Calculated properties

We ran PBEsol on SnGeSiN4 (Pm, No. 6) (-1% uniaxial strain along [100]) and found that its longest Ge bond length in the first coordination shell is 1.886 angstrom and its mean strain normal to the load axis is 0.249 %.